Relaxed structures from a DFT study of the aqueous oxidation of the Ge-Si bond of Ge(SiH3)F2-SiH3 (a cluster model of SiGe) by HO2⁻; 3 further explicit waters, multistep oxidation

They can include metastable forms and fragments. Learned potentials proposed many of the starting structures.

The reactants' complex (2 F, 1 Ge, 13 H, 5 O and 2 Si atoms, charge -1, singlet), relaxed in B3LYP-D4 in a continuum of water:
23
pbc="F F F"
F -0.297 -0.842 -3.305
Ge -0.819 -0.681 -1.551
F -2.499 -1.315 -1.891
Si -1.06 1.675 -1.243
Si 0.319 -2.464 -0.441
O 0.028 0.265 2.49
O -0.475 1.512 3.072
O 2.167 0.965 1.248
O 1.822 0.189 -1.312
O -1.827 -0.473 0.888
H -2.505 2.012 -1.238
H -0.444 2.083 0.038
H -0.396 2.38 -2.368
H -0.691 -3.46 -0.004
H 1.266 -3.106 -1.386
H 1.05 -1.94 0.733
H -0.62 2.077 2.294
H 2.905 0.51 1.678
H 1.327 0.67 1.761
H 2.098 0.921 -1.883
H 1.992 0.5 -0.382
H -1.094 -0.208 1.56
H -2.244 -1.27 1.245

The products' complex (2 F, 1 Ge, 13 H, 5 O and 2 Si atoms, charge -1, singlet), relaxed in B3LYP-D4 in a continuum of water:
23
pbc="F F F"
F -2.17 -1.401 -0.272
Ge -0.869 -0.315 0.655
F 0.519 0.682 1.49
Si -2.524 0.22 2.289
Si -1.546 0.577 -2.256
O -0.663 0.673 -0.859
O 3.116 0.789 0.718
O 1.715 2.128 -1.353
O 2.739 -1.7 -0.477
O 0.248 -1.753 0.673
H -3.655 0.871 1.583
H -1.989 1.127 3.332
H -2.985 -1.047 2.908
H -1.329 -0.699 -2.979
H -1.054 1.685 -3.114
H -2.995 0.776 -2.018
H 2.219 0.784 1.118
H 0.881 1.653 -1.153
H 2.343 1.751 -0.701
H 3.159 -0.095 0.288
H 3.229 -2.444 -0.096
H -0.225 -2.512 0.293
H 1.839 -1.751 -0.068

An intermediate (2 F, 1 Ge, 13 H, 5 O and 2 Si atoms, charge -1, singlet), relaxed in B3LYP-D4 in a continuum of water:
23
pbc="F F F"
F -0.329 0.302 0.787
Ge -0.471 1.286 -1.205
F -0.575 2.096 -2.903
Si 0.239 3.184 0.069
Si -2.651 0.295 -1.197
O 2.113 -0.091 1.539
O 2.571 -0.716 0.321
O 1.682 -3.197 0.71
O -0.801 -2.252 1.254
O 0.864 0.183 -1.757
H -0.761 3.469 1.13
H 1.55 2.892 0.702
H 0.378 4.39 -0.789
H -3.427 0.828 -0.048
H -3.39 0.593 -2.451
H -2.528 -1.179 -1.051
H 2.321 -1.677 0.461
H 1.421 -0.133 -1.013
H 0.748 -2.938 0.933
H -1.468 -2.555 0.619
H 1.159 0.117 1.317
H -0.677 -1.287 1.058
H 2.031 -3.611 1.514

An intermediate (2 F, 1 Ge, 13 H, 5 O and 2 Si atoms, charge -1, singlet), relaxed in B3LYP-D4 in a continuum of water:
23
pbc="F F F"
F 1.131 0.497 0.422
Ge 0.361 -1.305 -0.508
F -0.289 -2.867 -1.374
Si 0.254 -2.195 1.713
Si 2.103 -0.815 -2.067
O -1.211 0.355 -2.045
O -1.238 -0.382 -0.796
O 0.071 2.467 -0.966
O -2.582 1.056 1.12
O -0.183 1.502 2.543
H -0.978 -1.683 2.364
H 0.197 -3.677 1.658
H 1.442 -1.771 2.49
H 3.396 -1.079 -1.386
H 2.002 -1.685 -3.266
H 2.043 0.607 -2.476
H -0.819 1.225 -1.753
H 0.532 1.809 -0.385
H -0.511 2.962 -0.369
H -2.112 0.562 0.406
H -2.91 1.86 0.69
H -1.083 1.42 2.16
H 0.384 1.138 1.827

An intermediate (2 F, 1 Ge, 13 H, 5 O and 2 Si atoms, charge -1, singlet), relaxed in B3LYP-D4 in a continuum of water:
23
pbc="F F F"
F -0.335 -1.596 -0.445
Ge -0.525 -2.624 1.157
F 0.522 -1.376 2.168
Si -2.688 -1.465 1.76
Si 2.708 -0.592 -2.116
O 2.077 0.745 -1.292
O 1.284 1.513 -2.241
O -1.081 0.801 -1.374
O 1.26 1.094 1.388
O -1.113 2.352 0.913
H -3.275 -1.98 3.038
H -2.578 0.016 1.939
H -3.755 -1.673 0.729
H 3.637 -0.126 -3.17
H 3.422 -1.321 -1.046
H 1.619 -1.393 -2.711
H 0.999 0.191 1.679
H 1.564 0.976 0.465
H -0.865 -0.09 -1.013
H -1.765 1.974 1.523
H -0.253 1.929 1.171
H 0.342 1.273 -1.944
H -1.201 1.371 -0.576

An intermediate (2 F, 1 Ge, 13 H, 5 O and 2 Si atoms, charge -1, singlet), relaxed in B3LYP-D4 in a continuum of water:
23
pbc="F F F"
F -1.655 0.605 3.205
Ge -0.623 0.243 1.703
F -2.016 -0.641 0.797
Si 0.454 -1.809 2.539
Si -0.379 2.578 0.231
O 0.132 1.206 -0.705
O 0.243 1.419 -2.187
O 0.513 -2.481 -1.851
O 2.218 -0.648 -0.507
O -1.76 -0.768 -1.963
H -0.393 -2.481 3.566
H 0.687 -2.773 1.431
H 1.772 -1.505 3.165
H -0.237 3.55 -0.92
H 0.526 3.149 1.259
H -1.811 2.723 0.601
H 0.14 2.39 -2.276
H -0.3 -1.935 -1.92
H 1.152 -1.894 -1.392
H 1.557 0.077 -0.518
H 2.936 -0.337 -1.079
H -1.904 -0.7 -0.996
H -1.251 0.033 -2.183

An intermediate (2 F, 1 Ge, 13 H, 5 O and 2 Si atoms, charge -1, singlet), relaxed in B3LYP-D4 in a continuum of water:
23
pbc="F F F"
F -1.956 0.694 -2.062
Ge -1.199 1.355 -0.548
F -1.904 3.063 -0.915
Si 1.112 1.948 -0.782
Si -2.54 1.001 1.407
O 0.465 -0.523 0.742
O -0.526 -0.756 -0.305
O -0.284 -2.207 2.618
O 2.641 -1.755 -0.067
O 0.976 -1.881 -2.232
H 1.683 2.321 0.534
H 1.901 0.874 -1.424
H 1.166 3.153 -1.655
H -1.909 1.729 2.537
H -3.888 1.576 1.161
H -2.666 -0.436 1.745
H -0.012 -1.134 -1.077
H -0.015 -1.549 1.902
H -1.207 -1.99 2.813
H 1.844 -1.244 0.287
H 3.347 -1.097 -0.155
H 1.744 -1.904 -1.608
H 1.226 -1.239 -2.915

An intermediate (2 F, 1 Ge, 13 H, 5 O and 2 Si atoms, charge -1, singlet), relaxed in B3LYP-D4 in a continuum of water:
23
pbc="F F F"
F -0.61 -0.219 1.872
Ge -1.868 1.114 1.299
F -0.651 1.767 -0.046
Si -0.959 2.772 2.966
Si -0.67 -1.558 -2.083
O -1.685 -3.001 -2.27
O -2.139 -3.097 -3.651
O 2.024 0.147 2.044
O 2.83 -0.445 -0.49
O 0.516 0.108 -1.719
H 0.536 2.839 2.963
H -1.434 4.171 2.72
H -1.353 2.463 4.377
H 0.378 -1.893 -3.073
H -1.676 -0.544 -2.474
H -0.464 -1.907 -0.658
H 2.587 -0.248 0.453
H 3.034 -1.393 -0.506
H 1.045 0.031 2.004
H -3.074 -2.834 -3.581
H 1.396 -0.113 -1.298
H 0.085 0.753 -1.102
H 2.15 1.085 2.252
